Computed values

crystal, case, functional, remark, base-10 logarithm of the ratio of uptake rates on H-passivated Ge versus SiO2 at 400 °C, base-10 logarithm of the ratio of uptake rates on H-passivated Ge versus SiO2 at 550 °C
H-passivated Ge(100)-2×1 surface (one H per dimer atom) relative to amorphous SiO2 with 4.1 OH groups per nm², "initial uptake of MoOCl4 with no inhibitor, at 10 Pa precursor", transition-state theory on HSE06-D3(BJ)//r²SCAN+rVV10 (no better than guessing on published processes), "r2SCAN+rVV10 missed its lab check on sticking probabilities; first steps on ideal surfaces, not a film's selectivity; one patch of a glass that a learned potential made; the slab has a lower form; this approach missed its lab check on selectivity; uptake on H-terminated Ge may be too low", -0.4, -0.1